| crystal | symmetry | case | theory | remark | E_MAE (easy axis > 0) [meV per atom] | MCA energy per film area (positive: easy axis, negative: easy plane) [mJ/m²] |
|---|---|---|---|---|---|---|
| Pt2Ni | I4/mmm | (001) surface, 11.0 Å film | rVV10 | doubtful | -0.286 | -3.542 |